Simulation summary

NbWMo in C2/m, (100) surface, 7.8 Å film
functional: r2SCAN+SOC
remark: doubtful: it includes the strain energy of another functional's geometry
surface energy σ: 3.3 J m-2

aluminum nitride in P42/mnm, (1 1 0) facet, 9.4 Å film
functional: PBEsol
surface energy σ: 2.5 J m-2